Simulation summary

| Compound | Method | Remark | Result |
|---|---|---|---|
| *CH3CHCH2 → *CH3CHCH + *H over Mo(321) | RPBE//rev-vdW-DF2 | - | Ea from the adsorbed reactant 0.76 eV; transition-state energy referenced to the vapor-phase reactant -0.09 eV |
| Si(CH3)(OH)(ads) → CH3(ads) + SiOH(ads) on Ru(0001) | rev-vdW-DF2 | this method missed its lab check | Ea from the adsorbed reactant 0.40 eV |